Q: What does DFT (LDA) give for a C-on-N substitution in B₅N₄P (No. 82) (substitution level 1/16)?
A: The calculated widest gap near the Fermi level is 2.645 eV and the calculated gap between filled and empty levels is 0.000 eV.

Task: estimate the rVV10 result for a sheet of Te2As2S (R-3m) (3 layers).
Answer: electron affinity 4.44 eV

Q: What does DFT (PBEsol) give for K4Pd2TeSe3 (Cm) (remark: doubtful)?
A: The hole mass (harmonic mean over directions) is 1.474 m_e.

Task: estimate the DFT (PBEsol) result for intermetallic SrPdAl₃ (No. 107).
Answer: formation energy -0.53 eV/atom

Q: What does WC give for the potassium lanthanum bromide K₃LaBr₆ (No. 148) (remark: doubtful: it includes the strain energy of another functional's geometry)?
A: The formation energy is -1.97 eV/atom.

Q: What does DFT (r2SCAN) give for a (10-10)-oriented surface of palladium tin antimonide Pd₆SnSb₂ (No. 189) (film 6.4 angstroms in thickness)?
A: The work function is 4.52 eV.

Task: estimate the BLYP result for intermetallic Mg₂ScPd₂ (No. 164) (remark: doubtful: it includes the strain energy of another functional's geometry).
Answer: formation energy -0.74 eV/atom

Q: What does MS2 give for Cl substituting for F (3-fold site) in LiSr3Be3B3O9F4 (R3m) (1 in 8) (remark: doubtful: it includes the strain energy of another functional's geometry)?
A: The substitution energy is 4.25 eV.

Task: estimate the DFT (PBEsol) result for B5As3Sb2 (C2).
Answer: formation energy 0.15 eV/atom

Task: estimate the MACE-MPA-0 (machine-learned potential) result for intermetallic Li₂CdTl (110) (No. 216) (film 9.5 angstroms in thickness).
Answer: surface energy 0.51 J/m2

Q: What does hybrid DFT (HSE06) give for ordered Sr₀.₂₅Ca₀.₇₅Pd (No. 123)?
A: The calculated band gap is 0.00 eV.

Q: What does hybrid DFT (HSE06) give for a Na-on-Sr substitution in SrZrPI (No. 160) (substitution level 1/7) (remark: doubtful: it includes the strain energy of another functional's geometry)?
A: The substitution energy is 0.72 eV.

Task: estimate the vdW-DF2 result for W substituting for Nb in Zr4NbAu3 (P4/mmm) (1 in 4).
Answer: density of states within about 0.4 eV of the Fermi level 1.108 states/eV per atom

Q: What does HSE06+D3 give for a 2D form of HfZrS₂Se₂ (No. 11) (thickness of 4 layers) (remark: doubtful: the k-points may have missed a band edge, or a crossing of bands)?
A: The electron affinity is 5.05 eV.

Task: estimate the HSE12s result for a (001)-oriented surface of yttrium iron carbide Y₂FeC₂ (No. 12) (film 5.6 angstroms in thickness) (remark: doubtful).
Answer: work function 2.19 eV

Task: estimate the optB88-vdW result for the (11-20) surface of MgLa2SnO6 (R-3) (11.4 Å film).
Answer: electron affinity 3.21 eV

Task: estimate the DFT (PBEsol) result for a neutral Te vacancy (site 1 of 4) in Th7Te12 (P-6) (38-atom cell).
Answer: density of states within about 0.4 eV of the Fermi level 0.528 states/eV per atom

Q: What does hybrid DFT (HSE06) give for KAsS3 (P1)?
A: The lattice constant a is 4.612 Å, the lattice constant b is 7.904 Å and the lattice constant c is 7.818 Å.

Task: estimate the DFT (LDA) result for intermetallic Ca₃Ga₄Al₂ (010) (No. 12) (film 4.4 angstroms in thickness) (remark: doubtful: it includes the strain energy of another functional's geometry).
Answer: surface energy 1.05 J/m2

Q: What does r2SCAN+D3(BJ)-ATM give for a 2D form of Hf₂Zr₂S₅Te₃ (No. 6) (thickness of 3 layers) (remark: doubtful)?
A: The work function is 5.11 eV.

Task: estimate the r2SCAN+rVV10 result for the (001) surface of LaCoGe2 (Cmcm) (12.6 Å film).
Answer: density of states within about 0.2 eV of the Fermi level 0.713 states/eV per atom

Q: What does DFT (r2SCAN) give for Ag4CuIn (Amm2)?
A: The volume is 17.2 Å³/atom.

Task: estimate the MACE-MPA-0+D3(BJ) (machine-learned potential) result for the neutral Ag vacancy (site 1 of 2) in Ag₂CdGeTe₄ (No. 82) (32-atom supercell, elemental reference states).
Answer: formation energy 0.20 eV

Task: estimate the DFT (r2SCAN) result for the (110) surface of ScAgZn2 (F-43m) (4.5 Å film).
Answer: surface energy 1.15 J/m2

Task: estimate the PBEsol+DMFT result for RuCo₃Ge₃Si (No. 146).
Answer: largest lasting moment of a d shell in the paramagnet 0.279 μB and largest instantaneous moment of a d shell 1.430 μB

Q: What does DFT (r2SCAN) give for a N-on-O substitution (next to 2 Ta) in barium scandium tantalum oxide Ba₃ScTa₂O₉ (No. 164) (substitution level 1/18)?
A: The lattice constant a is 5.816 Å, the lattice constant c is 7.127 Å, the mean distance from the doped site to its 2 nearest neighbours is 1.990 Å and the change in volume per atom is 0.186 %.

Task: estimate the PET-MAD-S 1.6 (machine-learned potential) result for intermetallic ZrTiZnGa (No. 119).
Answer: lowest optical phonon at the zone centre (negative if imaginary) 142.0 cm⁻¹

Q: What does DFT (PBEsol) give for intermetallic Mg₃Ag₃Zn₂ (No. 71)?
A: The volume is 16.8 Å³/atom.

Task: estimate the DFT (PBEsol) result for Hf₆NO (No. 148).
Answer: elastic constant C33 261.5 GPa, elastic constant C44 98.84 GPa, Poisson's ratio (Hill average) 0.271, longitudinal speed of sound in a polycrystal 4.492 km/s, transverse speed of sound in a polycrystal 2.516 km/s and elastic Debye temperature 325.2 K

Task: estimate the mBEEF result for the niobium iron phosphide NbFeP (No. 62).
Answer: volume 12.3 Å³/atom

Task: estimate the DFT (LDA) result for Ge substituting for Al (next to 4 Al, 2 Ir and 6 Pt) in IrPt2Al3 (Fmmm) (1 in 12).
Answer: density of states within about 0.4 eV of the Fermi level 0.257 states/eV per atom

Task: estimate the r2SCAN+D3(BJ)+SOC result for Ga₅NPAs₃ (010) (No. 8) (film 3.8 angstroms in thickness) (remark: doubtful: it includes the strain energy of another functional's geometry).
Answer: surface energy 0.65 J/m2